Crystal, Space group, System, Theory, Remark, Result
bare m-HfO2(-111) with adsorbed Br2, -, "non-dissociative adsorption, θ = 0.76 nm⁻²", rev-vdW-DF2//r²SCAN+rVV10, "not checked against measurements; at best metastable, as a reacted form is lower in r2SCAN+rVV10", adsorption energy (negative if bound) -0.77 eV
NbSi2, #180, "platinum impurity atoms dissolved, chemical-potential range limited by precipitation of the pure elements or by vacancies forming spontaneously, without other compounds as competing phases", optB86b-vdW on r²SCAN geometries, the same calculation in r2SCAN missed its lab check, "equilibrium activation energy of diffusion by Si vacancies, from its most stable site (Nb-rich) 2.16 eV; equilibrium activation energy of diffusion by Si vacancies, from its most stable site (Si-rich) 3.63 eV"
H-terminated Ge(111) (one H per surface Ge atom), -, "etch step (*Ge)SiH2F → *GeH + SiHF(g) (SiHF leaving), simulation cell of 1.25 nm²", HSE06-D3(BJ)//r²SCAN+rVV10 with a CCSD(T) cluster correction, r2SCAN+rVV10 missed its lab check on barriers; the products lie above the transition state; the saddle covers only part of the step, "activation barrier 2.19 eV; overall barrier (largest rise from any state to a later one, desorption included) 2.52 eV"
theta-Al2O3, -, "Hf_Al–Si_Al pair, charge state -2, Cs symmetry", HSE06 at r²SCAN's lattice, -, mean distance from Si to 3 O neighbours (for the defect's Si) 1.726 Å
gas-phase ligand exchange via proton transfer ZrCl4 + HN(CH3)2 → Zr(N(CH3)2)Cl3 + HCl, -, -, r²SCAN-D4//ωB97X-D3(BJ), the same calculation in ωB97M-V missed its lab check on transition metals' reaction enthalpies, reaction enthalpy at 298 K 59.8 kJ/mol
subsurface N interstitial in Cu(111), -, "9.9 N/nm² adlayer (5 per cell), weakest-bound atom placed in its most stable position 2.15 to 4.3 Å beneath the surface, all others adsorbed", BEEF-vdW on rescaled rev-vdW-DF2 geometries, "the same calculation in rev-vdW-DF2 missed its lab check on pure metals; the layer reconstructs the surface, and other reconstructions may be lower; metastable, as a structure with two adatoms bonded lies lower; reference state: metastable, as a structure with two adatoms bonded lies lower", energy relative to N on the surface -0.90 eV
"hydroxylated monoclinic ZrO2(-111), with 4.5 bridging OH per nm²", -, "N atom (bonded to 2 C and Zr, and to Zr of the surface; one of 2 alike) of intact adsorbed Zr(NMe2)4, coverage 0.75 per nm²", r²SCAN+rVV10, a bond of the surface opens, shortest bond length N-C 1.46 Å; longest bond length N-C 1.47 Å; bond length N-Zr 2.27 Å; bond length N-Zr (to the surface) 2.41 Å; height above the adsorbate-free surface's top heavy atom 1.0 Å
CoAl, #221, pure shear stress on the (123) plane in the [-1-11] direction, r²SCAN, -, distance between the Co-Co neighbours that the load stretches most (at 0% shear strain) 2.820 Å; distance between the Co-Co neighbours that the load stretches most (at 1.4% shear strain) 2.841 Å; distance between the Co-Co neighbours that the load stretches most (at 3.5% shear strain) 2.875 Å; distance between the Co-Co neighbours that the load stretches most (at 7% shear strain) 2.935 Å; distance between the Co-Co neighbours that the load stretches most (at 10.5% shear strain) 2.998 Å; distance between the Co-Co neighbours that the load stretches most (at 14% shear strain) 3.063 Å
reaction Ni(CH2CHCH2)Cp(g) + 3 H2(g) → Ni(s) + 4 C2H4(g), -, -, optB88-vdW//rev-vdW-DF2, "this method missed its lab check, putting depositions too far uphill", electronic reaction energy -0.54 eV; reaction free energy with each gas at 1 bar (200 °C) -0.64 eV; reaction free energy with each gas at 1 bar (300 °C) -0.75 eV; reaction free energy with each gas at 1 bar (400 °C) -0.84 eV
amorphous In-Ga-Zn oxide (In:Ga:Zn = 10:1:1), -, "O atom (bonded to 2 In and 1 Ga; 2.68 Å from the defect) at interstitial H (charge -1; as H on metal; nearest metals In at 1.8 Å, Zn at 2.7 Å, In at 2.9 Å, In at 3.3 Å and Ga at 3.3 Å)", r²SCAN, "not checked against measurements; a learned potential made the glass; the structure isn't a minimum in HSE06; usually not the lowest form at this charge; without the cell's charged background, about 0.2 eV higher per unit of positive charge; with the core hole its sign may differ", initial-state O 1s binding-energy shift (relative to its element's mean in the defect-free film) 0.10 eV; initial-state O 1s binding-energy shift (relative to the same atom without the defect) -0.05 eV
(110) surface of molybdenum with a 2×1 superstructure of oxygen in threefold hollows at half-monolayer coverage, -, "F atom (bonded to C) of intact adsorbed CF2, θ = 0.89 nm⁻²", r²SCAN ΔSCF on r²SCAN+rVV10 geometries, not checked against measurements, "core-level F 1s binding-energy shift (relative to F bonded to C in gaseous CF2, after adding the adsorbate-free surface's work function) -4.76 eV; initial-state part of the F 1s shift (relative to F bonded to C in gaseous CF2, after adding the adsorbate-free surface's work function) -1.21 eV; final-state (screening) part of the F 1s shift (relative to F bonded to C in gaseous CF2, after adding the adsorbate-free surface's work function) -3.55 eV"
"Si-Br acid hydrolysis of Si(SiH3)3-Br with H3O⁺ (halogen-etched Si cluster model, aqueous)", -, "with 6 extra explicit water molecules and 1 M etchant, via an associative route", B3LYP-D4/C-PCM, "this method missed its lab check; probably too high, as the hydronium must stay beside the bond", Gibbs energy rise at 25 °C (between the two points that set ωB97M-V's barrier) 44.3 kJ/mol
amorphous Ga2O3 (a-Ga2O3), -, "O vacancy holding one H (charge 0; as H on metal; the missing O was bonded to 3 Ga; nearest metals Ga at 1.7 Å, Ga at 2.5 Å, Ga at 2.7 Å, Ga at 3.2 Å and Ga at 3.7 Å)", r²SCAN, not checked against measurements; a learned potential made the glass; this form is never the stable one in HSE06, "standard deviation of the whole ESR pattern from In, Ga and H hyperfine splittings 193.9 mT; standard deviation of the whole ESR pattern from In, Ga and H hyperfine splittings (without the nucleus that adds most) 4.9 mT; participation ratio of the spin (as a share of a cell of about 180 atoms) 0.016"
ZrSiO4, I41/amd, "La on Zr's site next to Y on Zr's site, charge 0, spin 1, about C1 symmetry, nucleus: O with 1 Si at 1.65 Å and 2 Zr at 2.18 to 2.30 Å, 2.27 Å from the atom with the most spin", r²SCAN on HSE06 geometries, the defect's images may have set the spin's place, quadrupole coupling eQVzz/h of ¹⁷O 3.45 MHz; net spin on the atom (in its Voronoi cell) 0.299 electrons
amorphous phase of In-Ga-Zn-O with 1:2:1 cation stoichiometry, -, "Ga atom (bonded to 4 O; 2.46 Å from the defect) at interstitial H (charge +1; as a hydroxyl; nearest metals Ga at 2.5 Å, In at 2.7 Å, In at 3.0 Å, Zn at 3.0 Å and Ga at 3.1 Å)", r²SCAN, "not checked against measurements; a learned potential made the glass; without the cell's charged background, about 0.2 eV higher per unit of positive charge; with the core hole its sign may differ", initial-state Ga 1s binding-energy shift (relative to its element's mean in the defect-free film) 0.25 eV; initial-state Ga 1s binding-energy shift (relative to the same atom without the defect) 0.51 eV
wurtzite ZnO, P63mc, "Ag on Zn's site next to Na on Zn's site, charge -1, spin 1/2, about Cs symmetry, nucleus: Ag with 4 O at 2.02 to 2.26 Å, part of the defect and with the most spin", DD-PBE0 on HSE06 geometries, sensitive to the k-mesh, net spin on the atom (in its Voronoi cell) 0.427 electrons
missing arsenic atom near the interface of In0.5Al0.5As coherently grown on In0.5Ga0.5As(001), -, "2.2 Å from interface 1 on the In0.5Al0.5As side, at a site with 2 Al and 2 In nearest neighbours", TASK, one site in one model; one charge is only metastable; the same calculation in HSE06 missed its lab check, transition level above valence band of In0.5Ga0.5As (+3/+2) -0.29 eV; transition level above valence band of In0.5Ga0.5As (+3/+1) -0.55 eV; transition level above valence band of In0.5Ga0.5As (+2/+1) -0.81 eV
"p(2×2)-O/Ir(111) (0.25 ML, fcc hollow)", -, "C atom (bonded to 2 H, N and C; one of 2 alike) of intact adsorbed HNEt2, θ = 0.98 nm⁻²", RPBE ΔSCF on r²SCAN+rVV10 geometries, "its lab check passed, but had no case like this", "core-level C 1s binding energy (from the Fermi level, calibrated to one measured line) 285.11 eV"
"bare tetragonal SrTiO3(001), TiO2-ended", -, "ordered monolayer of the amine C12H27N (R-NH2 → RNH2*, R = dodecyl)", optB88-vdW on rev-vdW-DF2 geometries, "not checked against measurements; a small difference, which magnifies errors", "reaction energy per added molecule (on going from 3.30 to 4.95 per nm², negative if favourable) -2.2 eV"
low-density amorphous InGaZnO4 (4.75 g/cm³), -, "Zn atom (neighbours O at 1.83, 1.85 and 2.40 Å; nearest metal In at 2.80 Å; 2.42 Å from the defect) at an O vacancy holding one H (charge 0; as H on metal; the missing O was bonded to 2 In and 1 Zn; nearest metals In at 1.6 Å, Zn at 2.4 Å, In at 2.4 Å, Ga at 3.0 Å and In at 3.7 Å)", HSE06 on r²SCAN geometries, a learned potential made the glass; it may ionize in a larger cell; this form is never the stable one in HSE06, net s spin on the atom (in its PAW sphere) 0.029 electrons; net p spin on the atom (in its PAW sphere) 0.046 electrons; net d spin on the atom (in its PAW sphere) 0.020 electrons
the aqueous cleavage of the Hf-O bond of Hf(OH)3-OZr(OH)3 (a cluster model of doped or mixed HfO2) by HF2⁻, -, "3 further explicit waters, etchant at 1 mol/L, a path on which the metal first binds the new group", r²SCAN-D4/SMD//B3LYP-D4, "this method missed its lab check; includes the metal's uptake of water; the metal may hold too few waters; forms with a further bridge, which can be much lower, were left out", "Gibbs energy of the first transition state relative to the separated reactants (Hf-F forms and H transfer, 25 °C) -58.9 kJ/mol; Gibbs energy of the first intermediate relative to the separated reactants (with the bond whole and a new group other than water on the metal, 25 °C) -128.4 kJ/mol; Gibbs energy of the second transition state relative to the separated reactants (Hf-F forms, 25 °C) -97.9 kJ/mol; Gibbs energy of the second intermediate relative to the separated reactants (with the bond whole and a new group other than water on the metal, 25 °C) -163.9 kJ/mol; Gibbs energy of the third transition state relative to the separated reactants (Hf-O breaks, 25 °C) -115.1 kJ/mol"
"V_O near the SiO2/Si0.75Ge0.25(110) interface, Si0.75Ge0.25 strained to Si", -, "interface 2, depth 3.4 Å into a-SiO2, 2 silicon neighbors", TASK, one site in one model; the carrier is trapped on other atoms nearby; its rebonding leaves an atom further out short of a bond; the same calculation in HSE06 missed its lab check, effective correlation energy U (charge +1) -1.52 eV
interstitial O near the interface of amorphous HfO2 on amorphous In3GaZn2O8, -, "5.4 Å into the amorphous In3GaZn2O8 from interface 2, bonded to 2 O at charge +2, bonded to 2 In + 1 Zn at charge -2", HISS, one site in one model; includes a wider rearrangement of the stack; the defect moves or rebonds away from this site; not converged with the cell's size; its depth differs with its charge; the same calculation in HSE06 missed its lab check, transition level above valence band of amorphous In3GaZn2O8 (0/-2) 1.73 eV
the reaction CCCHCCC* → CCHCC* + C2* on Al/Ir-terminated IrAl(110) precovered with 15.6 Al per nm², -, 1.02 nm² cell, harmonic transition-state theory on optB88-vdW//rev-vdW-DF2, "the same calculation in rev-vdW-DF2 missed its lab check on clean surfaces' barriers; the surface itself rearranges; an adsorbed state may be short-lived; the barrier may be too high, as the path starts above the reactants' lowest state", "log10 of the forward rate constant in s⁻¹ (200 °C) -7.7; log10 of the forward rate constant in s⁻¹ (300 °C) -3.9; log10 of the forward rate constant in s⁻¹ (400 °C) -1.3; log10 of the backward rate constant in s⁻¹ (300 °C, per site at unit coverages) 0.1"